First-principles data

crystal, space group, system, functional, remark, result
MoAl5, C2/c, "Mo-site Sr, 1 in 6", PET-OMAD-S (machine-learned potential), -, substitution energy 4.07 eV
Cu2In2SiS6, Cc, "neutral In-on-Si antisite, 44-atom cell", HLE16, -, calculated widest gap near the Fermi level 1.638 eV; calculated gap between filled and empty levels 0.000 eV
RuRhAl2, Fm-3m, "neutral Ru vacancy, 32-atom cell", r2SCAN-L, doubtful, density of states within about 0.4 eV of the Fermi level 0.369 states/eV per atom
Ir2PtNiAl4, P4mm, "Ir-site Co (8-fold site), 1 in 8", OFR2, -, density of states within about 0.4 eV of the Fermi level 0.314 states/eV per atom
CrCoP, Pnma, "P-site Se, 1 in 8", DFT (PBEsol), -, lattice constant a 5.675 Å; lattice constant b 3.498 Å; lattice constant c 6.633 Å; mean distance from the doped site to its 9 nearest neighbours 2.396 Å; change in volume per atom 2.495 %
Cs2InCrI6, Fm-3m, -, PET-OMat-S (machine-learned potential), not the ground state, volume 44.9 Å³ per atom
MnFe2Co, P-6m2, -, MEAM (force field), -, lowest optical phonon at the zone centre (negative if imaginary) 85.10 cm⁻¹
SrNiGa3, I4mm, -, HSE12s, -, calculated band gap 0.00 eV